First-principles data

compound  symmetry  method  density [g/cm³]  energy above competing phases [meV/atom]  cohesive energy [eV/atom]
AgNbF6  R-3, rhombohedral  r²SCAN+rVV10  4.34  13  4.76